Simulation summary

## 4H-SiC, (Si_C–Ti_Si) defect complex, 4H polytype, charge 0, on the C site with 4 Si at 1.89 Å and the Si site with 4 C at 1.88 to 1.89 Å, atom: C with 3 Si at 1.85 to 1.87 Å and 1 Ti at 2.00 Å, 2.0 Å from the defect
r²SCAN ΔSCF results
remark: such values missed their lab check
C 1s core-level shift relative to the same site in the perfect crystal: -0.63 eV
C 1s core-level binding energy shift relative to the average over C sites in the perfect crystal: -0.65 eV
initial-state contribution to the C 1s core-level shift relative to the same site in the perfect crystal: -0.41 eV
core-hole screening component of the carbon 1s XPS chemical shift vs. the same crystallographic site in the defect-free crystal: -0.22 eV